First-principles data

| Crystal | Symmetry | Case | Functional | Remark | ΔHf [eV atom⁻¹] |
|---|---|---|---|---|---|
| KGaS2 | C2 | - | PBEsol | - | -1.00 |
| Zn2CrWN4 | No. 156 | (2,2) superlattice | PET-OMat-S (machine-learned potential) | - | -0.24 |
| Pt5Sn | Cmmm | - | PBEsol | - | -0.24 |
| MgCu2SnS4 | No. 111 | - | SCAN+rVV10 | doubtful: it includes the strain energy of another functional's geometry | -0.75 |